First-principles data

| Crystal | Space group | Case | Functional | Result |
|---|---|---|---|---|
| Cs2PaF7 | C2/c, No. 15 | H_{i}^{0}, cell size N_atoms = 40 | DFT-HSE06 | calculated widest band gap in the vicinity of the Fermi level 4.396 eV; calculated HOMO-LUMO gap 4.396 eV; total spin moment per cell 1 Bohr magnetons |
| Ti2TaSi5Ge | P1, No. 1 | - | DFT-HSE06 | atomic volume 14 Å3/atom |
| PtAu5Zn2 | Pm | close pair | DFT-r2SCAN | shortest Pt–Pt distance 2.921 Å |
| Nb9NiPt17 | Imm2 | - | r²SCAN+SOC | density of states N(E) averaged over approximately EF ± 0.4 eV 0.561 states/eV per atom |
| nickel selenide | P-3m1, No. 164 | isolated sheet, layer number N = 1 | BEEF-vdW | E_form -0.2 eV per atom |
| RhPt2Zn3 | P4/mmm, No. 123 | - | PET-OMat-S (machine-learned potential) | lowest optical phonon frequency at Γ (imaginary shown as negative) 78.28 cm⁻¹ |
| RhIn2 | Fm-3m, No. 225 | - | DFT-HSE06 | density of states N(E) averaged over approximately EF ± 0.2 eV 0.424 states/eV per atom; avg. Fermi velocity vF 10.55 10⁵ m/s |
| Y3Cu2Ga7 | R-3m, No. 166 | B_{i}^{0}, 48-atom supercell, referenced to the pure elements | DFT-r2SCAN | defect formation energy 2.2 eV |